First-principles data

Compound, System, Method, Remark, Segregation energy from a substitutional site in bulk Ag (negative if bound) (most stable site) [eV]
Ni at the Σ9 (221)[1-10] symmetric tilt grain boundary in fcc Ag, one solute atom per 0.76 nm², r²SCAN, this method missed its lab check, -0.05